Calculated properties

When Ti at the Σ13 (510)[001] symmetric tilt grain boundary in bcc Mo (most stable site, one solute atom per 0.76 nm²) is calculated with r²SCAN, the shortest Ti-Mo distance from the solute is 2.93 Å, the Bader charge of the Ti solute is 1.26 e and the Voronoi volume of the Ti solute is 19.4 Å³.